First-principles data

With DD-PBE0, we obtain for a neutral Li vacancy in LiBH4 (Ama2) (48-atom cell) (remark: doubtful) a net magnetic moment of the simulation cell (spin only) of 1 Bohr magnetons.
Calculations on Ca1 Mg3 Sr2 (P4/mmm, #123) with r²SCAN+rVV10 yield a formation energy from the elements of -0.1 eV atom⁻¹.
With GGA-PBEsol, we obtain for Fe1 Pd1 Pt1 V1 (I-4m2, #119) (remark: doubtful) a volume of 13 Å³/atom.
With r²SCAN, we obtain for the In1 Sn3(11-20) surface (P-6m2, #187) (thickness t = 9.9 Å) (remark: doubtful: the k-mesh, or the interpolation on it, may be too coarse) an electronic DOS in a window of about ±0.2 eV centered on the Fermi energy of 0.453 states/eV per atom.
With HSE06, we obtain for neutral antisite P on the As sublattice (PAs) (site 1 of 2) in As6 In8 P1 Sb1 (Fmm2, #42) (32-atom supercell) a computed largest spacing between adjacent energy levels near the Fermi level of 0.398 eV and a computed occupied-unoccupied gap of 0.398 eV.
With r²SCAN+D3(BJ), we obtain for P replacing Se (PSe) (site 3 of 5) in ordered HfSe1.25Te0.75 (P3m1, #156) (1 in every 15 substituted) a cell length a of 3.807 angstrom, a lattice constant c of 25.75 angstrom, a ⟨d_NN⟩ (dopant site, 3-fold coordination) of 2.503 angstrom and a change in cell volume per atom of -0.805 %.
With r²SCAN+rVV10, we obtain for the Ir1 Ni1(001) surface (I4_1/amd, #141) (thickness t = 9.3 Å) an electronic DOS in a window of about ±0.2 eV centered on the Fermi energy of 1.469 states/eV per atom.
With r²SCAN, we obtain for a neutral missing Zn atom (VZn) (site 1 of 2) in ordered Hg0.2Zn0.8Te (I-4m2, #119) (30-atom supercell) (remark: doubtful: the moment doesn't fit the electron count, so bands are partly filled on this k-mesh) a net magnetic moment of the simulation cell (spin only) of 1.185 Bohr magnetons and a maximum atom-resolved spin moment of 0.112 Bohr magnetons.